Compound, Space group, Functional, Result
Ti₁₅Sn₄MoO₄₀, "P1, no. 1", r2SCANh, maximum on-site magnetic moment 1.01 μ_B; magnetisation μ0M 0.04 T
La₂Zn₃Cl₁₂, "C2/c, no. 15", r2SCAN+rVV10, modulus of rigidity (G) 15 GPa; elastic modulus 40 GPa
MoRe₂Al, "Fm-3m, no. 225", r2SCAN, atomic volume 14.7 Å³ per atom
Ca₄Al₂Sb₂Se₃, "P-3m1, no. 164", r2SCAN, atomic volume 27.2 Å³ per atom